Simulation summary

Calculations on tetragonal YC2 in I4/mmm (r2SCAN structure) with HSE06 yield a ballistic conductance per area (across the (001) plane) of 0.820 ×10¹⁵ S/m², a ballistic conductance per area (across the (100) plane) of 0.650 ×10¹⁵ S/m², a ballistic conductance per area (across the (110) plane) of 0.601 ×10¹⁵ S/m², a ballistic conductance per area (across the (101) plane) of 0.703 ×10¹⁵ S/m² and a ballistic conductance per area (across the (111) plane) of 0.642 ×10¹⁵ S/m². With HSE06, we obtain for perovskite AlTi3C (crystal structure from r2SCAN) (remark: the lattice has imaginary phonons at 295 K in one or more functionals) a ballistic conductance per area (across the (001) plane) of 0.472 ×10¹⁵ S/m², a ballistic conductance per area (across the (110) plane) of 0.434 ×10¹⁵ S/m² and a ballistic conductance per area (across the (111) plane) of 0.434 ×10¹⁵ S/m². Calculations on tetragonal W2N in #141 (crystal structure from r2SCAN) with LAK (remark: the lattice has imaginary phonons at 295 K in one or more functionals) yield a ballistic conductance per area (across the (001) plane) of 0.713 ×10¹⁵ S/m², a ballistic conductance per area (across the (100) plane) of 0.866 ×10¹⁵ S/m², a ballistic conductance per area (across the (110) plane) of 0.860 ×10¹⁵ S/m², a ballistic conductance per area (across the (101) plane) of 0.858 ×10¹⁵ S/m² and a ballistic conductance per area (across the (111) plane) of 0.859 ×10¹⁵ S/m². Calculations on fluorite-type NiSi2 with r2SCAN + SOC (remark: not checked against measurements) yield a ballistic conductance per area (across the (001) plane) of 0.508 ×10¹⁵ S/m², a ballistic conductance per area (across the (110) plane) of 0.538 ×10¹⁵ S/m², a ballistic conductance per area (across the (111) plane) of 0.571 ×10¹⁵ S/m² and a ballistic conductance per area (mean over all planes) of 0.543 ×10¹⁵ S/m². With LAK, we obtain for beta-Sn4Ir (crystal structure from r2SCAN) a ballistic conductance per area (across the (001) plane) of 0.246 ×10¹⁵ S/m², a ballistic conductance per area (across the (100) plane) of 0.334 ×10¹⁵ S/m², a ballistic conductance per area (across the (110) plane) of 0.347 ×10¹⁵ S/m², a ballistic conductance per area (across the (101) plane) of 0.334 ×10¹⁵ S/m² and a ballistic conductance per area (across the (111) plane) of 0.346 ×10¹⁵ S/m². Calculations on orthorhombic ReY3B7 in #63 (at the r2SCAN equilibrium geometry, lattice constants ordered a < c < b) with HSE06 yield a ballistic conductance per area (across the (111) plane) of 0.243 ×10¹⁵ S/m². With PBEsol, we obtain for orthorhombic RhYSi in #62 (DFT-r2SCAN optimised structure, b_0 < a_0 < c_0) a ballistic conductance per area (across the (001) plane) of 0.279 ×10¹⁵ S/m², a ballistic conductance per area (across the (100) plane) of 0.306 ×10¹⁵ S/m², a ballistic conductance per area (across the (010) plane) of 0.418 ×10¹⁵ S/m², a ballistic conductance per area (across the (110) plane) of 0.397 ×10¹⁵ S/m², a ballistic conductance per area (across the (101) plane) of 0.306 ×10¹⁵ S/m² and a ballistic conductance per area (across the (011) plane) of 0.409 ×10¹⁵ S/m². With PBEsol, we obtain for LaAuSb2 in P4/nmm (r2SCAN structure) (remark: without dispersion, so weakly bound layers or chains may lie too far apart) a ballistic conductance per area (across the (001) plane) of 0.109 ×10¹⁵ S/m², a ballistic conductance per area (across the (100) plane) of 0.401 ×10¹⁵ S/m², a ballistic conductance per area (across the (110) plane) of 0.344 ×10¹⁵ S/m², a ballistic conductance per area (across the (101) plane) of 0.375 ×10¹⁵ S/m² and a ballistic conductance per area (across the (111) plane) of 0.332 ×10¹⁵ S/m². Calculations on TiNiSi-type SnPtLa (DFT-r2SCAN optimised structure, b_0 < a_0 < c_0) with HSE06 yield a ballistic conductance per area (across the (111) plane) of 0.411 ×10¹⁵ S/m². Calculations on YPt2Si in Pnma (r2SCAN structure, axes c < b < a) with HSE06 yield a ballistic conductance per area (across the (001) plane) of 0.304 ×10¹⁵ S/m², a ballistic conductance per area (across the (100) plane) of 0.229 ×10¹⁵ S/m², a ballistic conductance per area (across the (010) plane) of 0.360 ×10¹⁵ S/m², a ballistic conductance per area (across the (110) plane) of 0.292 ×10¹⁵ S/m², a ballistic conductance per area (across the (101) plane) of 0.274 ×10¹⁵ S/m² and a ballistic conductance per area (across the (011) plane) of 0.301 ×10¹⁵ S/m². With TASK, we obtain for Mg2Cu3Si in P63/mmc (remark: not checked against measurements) a ballistic conductance per area (across the (0001) plane) of 0.653 ×10¹⁵ S/m², a ballistic conductance per area (across the (10-10) plane) of 0.386 ×10¹⁵ S/m², a ballistic conductance per area (across the (11-20) plane) of 0.405 ×10¹⁵ S/m², a ballistic conductance per area (across the (10-11) plane) of 0.476 ×10¹⁵ S/m² and a ballistic conductance per area (mean over all planes) of 0.504 ×10¹⁵ S/m². Calculations on hexagonal Pb3CuHf5 in #193 (crystal structure from r2SCAN) with r²SCAN yield a ballistic conductance per area (across the (0001) plane) of 0.600 ×10¹⁵ S/m², a ballistic conductance per area (across the (10-10) plane) of 0.243 ×10¹⁵ S/m², a ballistic conductance per area (across the (11-20) plane) of 0.245 ×10¹⁵ S/m² and a ballistic conductance per area (across the (10-11) plane) of 0.500 ×10¹⁵ S/m². With LAK, we obtain for tetragonal Ru2LaSi2 in #139 (crystal structure from r2SCAN) a ballistic conductance per area (across the (001) plane) of 0.615 ×10¹⁵ S/m², a ballistic conductance per area (across the (100) plane) of 0.360 ×10¹⁵ S/m², a ballistic conductance per area (across the (110) plane) of 0.375 ×10¹⁵ S/m², a ballistic conductance per area (across the (101) plane) of 0.411 ×10¹⁵ S/m² and a ballistic conductance per area (across the (111) plane) of 0.381 ×10¹⁵ S/m². With HSE06, we obtain for cubic Al2Nb3C in #213 (crystal structure from r2SCAN) a ballistic conductance per area (across the (001) plane) of 0.217 ×10¹⁵ S/m², a ballistic conductance per area (across the (110) plane) of 0.206 ×10¹⁵ S/m² and a ballistic conductance per area (across the (111) plane) of 0.206 ×10¹⁵ S/m². With r²SCAN, we obtain for tetragonal PtBaGe3 in #107 (crystal structure from r2SCAN) a ballistic conductance per area (across the (001) plane) of 0.345 ×10¹⁵ S/m², a ballistic conductance per area (across the (100) plane) of 0.436 ×10¹⁵ S/m², a ballistic conductance per area (across the (110) plane) of 0.431 ×10¹⁵ S/m², a ballistic conductance per area (across the (101) plane) of 0.430 ×10¹⁵ S/m² and a ballistic conductance per area (across the (111) plane) of 0.428 ×10¹⁵ S/m². Calculations on tetragonal LiGe in #141 (crystal structure from r2SCAN) with PBEsol yield a ballistic conductance per area (across the (001) plane) of 0.379 ×10¹⁵ S/m², a ballistic conductance per area (across the (100) plane) of 0.423 ×10¹⁵ S/m², a ballistic conductance per area (across the (110) plane) of 0.439 ×10¹⁵ S/m², a ballistic conductance per area (across the (101) plane) of 0.423 ×10¹⁵ S/m² and a ballistic conductance per area (across the (111) plane) of 0.439 ×10¹⁵ S/m².